Computed values

Compound; System; Functional; Remark; Change in energy of the proposed path's highest point on going from the clean to the covered surface, both measured from the gas [eV]
surface reaction SiH₄_ads → SiH₃_ads + H_ads on Mo(110) with 1.7 × 10¹⁴ cm⁻² of preadsorbed (CH₃)₃CN; 1.75 nm² cell; r2SCAN+rVV10//rev-vdW-DF2; "the same calculation in rev-vdW-DF2 missed its lab check on clean surfaces' barriers; no saddle was found on the path; the clean surface's value is doubtful; the clean surface's cell may differ in width"; -0.14